{"compound": "intermetallic IrCu2Al4", "space_group": "Cmmm", "method": "vdW-DF3-opt1", "density of states N(E) averaged over approximately EF ± 0.2 eV [states/eV per atom]": 0.238}